Calculated properties

HSE06 gives interstitial Ar in tetragonal rutile stannic oxide a shortest Ar–Sn bond length, q = +2 of 2.47 Å and a shortest Ar–O bond length, q = 0 of 2.36 Å.